RPA, on RPBE's structures run on cubic NdZn [Pm-3m], (110) slab, sites: 1 finished: RPA adsorption energy of N = -1.62 eV
r²SCAN+rVV10 run on cubic Pd3Se4 [Fd-3m], (111) slab finished: γ_surf = 0.66 J/m2
DFT-r2SCAN run on rhombohedral Zn2Al3CrO8 [R-3m] (remark: the magnetic order is undecided) finished: magnetic moment = 0.21 μ_B/atom
DFT-r2SCAN run on orthorhombic LaAsS [Pnma] finished: ΔEf = -1.90 eV per atom